| Compound | Case | Theory | Remark | Result |
|---|---|---|---|---|
| melt-quenched amorphous InGaZnO<sub>4</sub> (quench rate 3 K/ps) | In atom (bonded to 6 O; 3.69 Å from the defect) at an O vacancy holding one H (charge -1; as H on metal; the missing O was bonded to 1 In, 1 Ga and 2 Zn; nearest metals Ga at 1.7 Å, Zn at 1.9 Å, In at 2.4 Å, Zn at 2.5 Å and Ga at 3.5 Å) | r²SCAN | not checked against measurements; a learned potential made the glass; it may ionize in a larger cell; metals trap two of the electrons, and in HSE06 such forms are almost never as stable as charge +1; without the cell's charged background, about 0.2 eV higher per unit of positive charge; with the core hole its sign may differ | initial-state In 1s binding-energy shift (relative to its element's mean in the defect-free film) -0.17 eV; initial-state In 1s binding-energy shift (relative to the same atom without the defect) -0.42 eV |
| amorphous In<sub>2</sub>O<sub>3</sub> | In atom (neighbours O at 2.08, 2.16, 2.21, 2.21, 2.23 and 2.27 Å; nearest metal In at 3.23 Å), sample 2, generated by quenching, no defect introduced | r²SCAN | not checked against measurements; a learned potential made the glass | initial-state In 1s binding-energy shift (relative to its element's mean in the defect-free film) -0.06 eV |
| In-Ga-Zn oxide (amorphous, 1:1:2 metal atomic ratio) | In atom (bonded to 6 O; 2.98 Å from the defect) at an O vacancy holding two H (charge +2; as one H on metal and a hydroxyl; the missing O was bonded to 1 In and 3 Zn; nearest metals Zn at 2.0 Å, Zn at 2.0 Å, In at 2.1 Å, Zn at 2.4 Å and Zn at 3.6 Å) | r²SCAN | not checked against measurements; a learned potential made the glass; without the cell's charged background, about 0.2 eV higher per unit of positive charge; with the core hole its sign may differ | initial-state In 1s binding-energy shift (relative to its element's mean in the defect-free film) 0.40 eV; initial-state In 1s binding-energy shift (relative to the same atom without the defect) 0.19 eV |
| amorphous In-Zn oxide (In:Zn = 5:1) | In atom (bonded to 5 O; 3.59 Å from the defect) at an O vacancy holding one H (charge +1; as H on metal; the missing O was bonded to 1 In and 2 Zn; nearest metals In at 1.8 Å, Zn at 2.1 Å, Zn at 2.7 Å, In at 3.6 Å and In at 3.6 Å) | r²SCAN | not checked against measurements; a learned potential made the glass; without the cell's charged background, about 0.2 eV higher per unit of positive charge; with the core hole its sign may differ | initial-state In 1s binding-energy shift (relative to its element's mean in the defect-free film) -0.14 eV; initial-state In 1s binding-energy shift (relative to the same atom without the defect) 0.07 eV |
| amorphous In-Ga-Zn oxide (In:Ga:Zn = 4:1:1) | In atom (with a share of the trapped electrons; neighbours O at 2.21, 2.28, 2.32, 2.33 and 2.36 Å; nearest metal Ga at 3.23 Å; 1.97 Å from the defect) at an O vacancy (charge 0; the missing O was bonded to 3 In and 1 Zn; nearest metals In at 1.9 Å, In at 2.0 Å, In at 2.4 Å, Zn at 2.7 Å and Ga at 3.6 Å) | r²SCAN | not checked against measurements; a learned potential made the glass; it may ionize in a larger cell; with the core hole its sign may differ | initial-state In 1s binding-energy shift (relative to its element's mean in the defect-free film) 0.50 eV; initial-state In 1s binding-energy shift (relative to the same atom without the defect) 0.48 eV |
| amorphous In-Ga-Zn oxide (In:Ga:Zn = 2:1:1) | In atom (bonded to 5 O; 2.58 Å from the defect) at an O vacancy holding two H (charge +2; as one H on metal and a hydroxyl; the missing O was bonded to 4 In; nearest metals In at 2.0 Å, In at 2.3 Å, In at 2.4 Å, In at 2.7 Å and In at 3.6 Å) | r²SCAN | not checked against measurements; a learned potential made the glass; without the cell's charged background, about 0.2 eV higher per unit of positive charge; with the core hole its sign may differ | initial-state In 1s binding-energy shift (relative to its element's mean in the defect-free film) -0.21 eV; initial-state In 1s binding-energy shift (relative to the same atom without the defect) 0.22 eV |
| In-Ga-Zn oxide (amorphous, 10:1:1 metal atomic ratio) | In atom (neighbours O at 2.06, 2.09, 2.12, 2.15 and 2.17 Å; nearest metal In at 3.23 Å; 3.88 Å from the defect) at interstitial H (charge +1; as a hydroxyl; nearest metals Ga at 2.4 Å, In at 2.6 Å, In at 2.9 Å, In at 3.1 Å and In at 3.3 Å) | r²SCAN | not checked against measurements; a learned potential made the glass; includes a lasting rearrangement of the glass; without the cell's charged background, about 0.2 eV higher per unit of positive charge; with the core hole its sign may differ | initial-state In 1s binding-energy shift (relative to its element's mean in the defect-free film) 0.13 eV; initial-state In 1s binding-energy shift (relative to the same atom without the defect) 0.61 eV |
| amorphous In-Ga-Zn oxide (In:Ga:Zn = 1:2:1) | In atom (bonded to 6 O; 2.58 Å from the defect) at interstitial H (charge -1; as a hydroxyl; nearest metals In at 2.5 Å, In at 2.6 Å, In at 2.6 Å, Ga at 2.9 Å and In at 3.0 Å) | r²SCAN | not checked against measurements; a learned potential made the glass; it may ionize in a larger cell; metals trap two of the electrons, and in HSE06 such forms are almost never as stable as charge +1; includes a lasting rearrangement of the glass; without the cell's charged background, about 0.2 eV higher per unit of positive charge; with the core hole its sign may differ | initial-state In 1s binding-energy shift (relative to its element's mean in the defect-free film) -0.27 eV; initial-state In 1s binding-energy shift (relative to the same atom without the defect) -0.01 eV |